amorphous In-Zn oxide (In:Zn = 1:3), O atom (bonded to 1 In and 3 Zn; 3.64 Å from the defect) at interstitial H (charge -1; as a hydroxyl; nearest metals Zn at 2.3 Å, Zn at 2.4 Å, Zn at 2.5 Å, Zn at 2.7 Å and Zn at 2.9 Å); LAK on r2SCAN geometries (remark: such values missed their lab check; a learned potential made the glass; it may ionize in a larger cell; metals trap two of the electrons, and in HSE06 such forms are almost never as stable as charge +1; includes a lasting rearrangement of the glass); quadrupole coupling C_Q of ¹⁷O -2.30 MHz
gaseous Mo(CO)2, name: dicarbonylmolybdenum; r2SCAN-D4//ωB97X-D3(BJ) (remark: not checked against measurements; a ground state's spin is unsure); vertical electron affinity 1.21 eV; adiabatic electron affinity 1.39 eV